Simulation summary

According to PBEsol, Bi1 Cl9 Rb3 Sb1 [P3m1, #156] has a hole effective mass m<sub>h</sub>* harmonically averaged over directions of 1.150 m0.
According to PBE+D3, ordered AlSe<sub>0.625</sub>S<sub>0.375</sub> [Pm, #6] ((001) plane strained biaxially by +0.8%) has a hole effective mass m<sub>h</sub>* harmonically averaged over directions of 0.467 m0.
According to LDA, SrMgSe2 [R-3m] has a hole effective mass m<sub>h</sub>* harmonically averaged over directions of 0.333 m0.
At the LDA level, Al1 B3 N3 P1 [Pmm2, #25] shows a hole effective mass m<sub>h</sub>* harmonically averaged over directions of 0.910 m0.
At the rSCAN level, ordered Ge<sub>1.5</sub>Sn<sub>1.5</sub>N<sub>4</sub> [R-3m, #166] (+2% (11-20) biaxial strain, out-of-plane dimension fixed) shows a hole effective mass m<sub>h</sub>* harmonically averaged over directions of 0.727 m0.
At the GLLB-SC level, ordered CdS<sub>0.5</sub>Se<sub>0.5</sub> [P3m1, #156] shows a hole effective mass m<sub>h</sub>* harmonically averaged over directions of 0.360 m0.
According to PBEsol, ordered In<sub>0.75</sub>Al<sub>0.125</sub>Ga<sub>0.125</sub>Se [Amm2, #38] has a hole effective mass m<sub>h</sub>* harmonically averaged over directions of 0.402 m0.
According to PBEsol, ordered MgSi<sub>0.5</sub>Ge<sub>0.5</sub>O<sub>3</sub> [Cm, #8] (sheared by +3.38% between the [010] and [100] axes) (remark: doubtful) has a hole effective mass m<sub>h</sub>* harmonically averaged over directions of 2.401 m0.
At the PBE level, Na6Cl5Br [Cmmm] (remark: doubtful) shows a hole effective mass m<sub>h</sub>* harmonically averaged over directions of 1.362 m0.
According to r²SCAN+D3(BJ), ordered Ga<sub>0.5</sub>Al<sub>0.5</sub>BN<sub>2</sub> [Pmm2, #25] (remark: doubtful) has a hole effective mass m<sub>h</sub>* harmonically averaged over directions of 0.928 m0.
At the PBE+D3(BJ) level, CdZnBr2I2 [Pmm2] (remark: doubtful) shows a hole effective mass m<sub>h</sub>* harmonically averaged over directions of 1.163 m0.
According to PBEsol, ordered Sn<sub>1.5</sub>Ge<sub>0.5</sub>SiN<sub>4</sub> [Pm, #6] ((100) plane strained biaxially by +0.75%) (remark: doubtful) has a hole effective mass m<sub>h</sub>* harmonically averaged over directions of 1.635 m0.
According to vdW-DF2, calcium lanthanum sulphide (CaLa<sub>2</sub>S<sub>4</sub>) [I-42d, #122] ((001) plane strained biaxially by -2%) has a hole effective mass m<sub>h</sub>* harmonically averaged over directions of 0.828 m0.
At the PBE level, Ga1 Nb1 O6 Pb2 [Amm2, #38] shows a hole effective mass m<sub>h</sub>* harmonically averaged over directions of 0.572 m0.
At the LAK level, La1 O6 Sc1 Y2 [P3m1, #156] (remark: doubtful) shows a hole effective mass m<sub>h</sub>* harmonically averaged over directions of 1.711 m0.
According to WC, Cl2 I1 K3 [P-6m2, #187] (at 2 GPa) has a hole effective mass m<sub>h</sub>* harmonically averaged over directions of 0.840 m0.